Formula; Symmetry; expt.; Method; Remark; ΔH_f [eV/atom]
Ni2P; I4/mcm; Ni2P (P-62m): formation enthalpy -44.17 kcal/mol (298 K); hybrid DFT (HSE06); doubtful: it includes the strain energy of another functional's geometry; -0.3
MgPd5Hg2; I4/mmm; -; GAM; doubtful: it relaxed to a cell whose proportions differ from the given one's by over 8%; -0.3